Simulation summary

BaSrMgS3 (barium strontium magnesium sulfide) in Pnma / r²SCAN+rVV10 / barium electric field gradient (Vzz): -5.99 ×10²¹ V/m² / quadrupole asymmetry parameter for barium: 0.09 / Ba quadrupolar coupling constant CQ (absolute value): 34.2 MHz / highest nuclear quadrupole resonance frequency of barium: 17.1 MHz / strontium electric field gradient (Vzz): -3.07 ×10²¹ V/m² / quadrupole asymmetry parameter for strontium: 0.95
CoRhF6 (cobalt rhodium fluoride) in C2 / r²SCAN+U / shear modulus G: 36.7 GPa / Young's modulus (Y): 93.7 GPa / Poisson ratio (ν): 0.28 / D_calc: 4.87 g/cm^3 / bulk modulus −V(∂P/∂V): 68.7 GPa / universal anisotropy index A^U: 0.66